DFT results

BeSiAsP [Cc, no. 9]; the RPA on formation and cohesion (on r2SCAN's orbitals) (remark: from grey As); formation energy by the RPA -0.40 eV per atom
Ba$_2$TeCl$_2$ [Pnma, no. 62]; the RPA on formation and cohesion (on r2SCAN's orbitals); formation energy by the RPA -2.46 eV per atom; cohesive energy by the RPA 4.09 eV per atom
C15 LaOs$_2$; the RPA on formation and cohesion (on r2SCAN's orbitals); formation energy by the RPA 0.051 eV per atom
tetragonal Sr$_2$ZnMoO$_6$; the RPA on formation and cohesion (on r2SCAN's orbitals); formation energy by the RPA -2.55 eV per atom; cohesive energy by the RPA 5.08 eV per atom
Ta$_4$NbRe$_3$ [Pmmm, no. 47]; the RPA on formation and cohesion (on r2SCAN's orbitals); formation energy by the RPA -0.37 eV per atom; cohesive energy by the RPA 8.23 eV per atom
LaPd$_5$ [P6/mmm, no. 191]; the RPA on formation and cohesion (on r2SCAN's orbitals); formation energy by the RPA -0.558 eV per atom
pseudobrookite-type magnesium dititanate; the RPA on formation and cohesion (on r2SCAN's orbitals) (remark: from hcp Ti); formation energy by the RPA -3.19 eV per atom; vs measured: formation enthalpy = -2508.1 kJ/mol (298 K)
La$_2$Pt [P4/mmm, no. 123]; the RPA on formation and cohesion (on r2SCAN's orbitals); formation energy by the RPA -0.576 eV per atom
V$_5$Si$_3$N [P6$_3$/mcm, no. 193]; the RPA on formation and cohesion (on r2SCAN's orbitals); formation energy by the RPA -0.69 eV per atom
LiLaRh$_2$As$_2$ [P$\bar{3}$m1, no. 164]; the RPA on formation and cohesion (on r2SCAN's orbitals) (remark: from grey As); formation energy by the RPA -0.936 eV per atom
Ca$_3$P$_4$ [Fdd2, no. 43]; the RPA on formation and cohesion (on r2SCAN's orbitals); formation energy by the RPA -1.04 eV per atom; cohesive energy by the RPA 3.62 eV per atom
CaTe [Pm-3m]; the RPA on formation and cohesion (on r2SCAN's orbitals); formation energy by the RPA -1.53 eV per atom; cohesive energy by the RPA 3.42 eV per atom; vs measured: CaTe (B1, Fm-3m): formation enthalpy = -263.6 kJ/mol (298.15 K); CaTe (Fm-3m): cohesive energy = 662 kJ/mol (heats of formation)